Simulation summary

rev-vdW-DF2//r2SCAN+rVV10 gives the etch step (*O)3Si(OCH3) + HF(g) + HF(g) → (*O)3SiF + CH3OH(g) + HF(g) (HF replacing OCH3, with a second HF as the proton's relay) on low-cristobalite SiO2(101) with 4.9 OCH3 per square nanometre (1.63 nm² cell) (remark: r2SCAN+rVV10 missed its lab check on barriers) an activation energy from the adsorbed state of 0.91 eV, a relative TS energy (separated reactants = 0) of -0.06 eV, a reverse activation energy relative to the adsorbed products of 1.27 eV and an overall Ea (max. rise from any state to a later one, incl. desorption) of 1.08 eV.